Simulation summary

Task: estimate the DD-RSH-CAM result for Y on Hf's site in HfZrO4 (P21) (an ordered alloy).
Answer: yttrium displacement from the lattice site in the +1 charge state 0.07 Å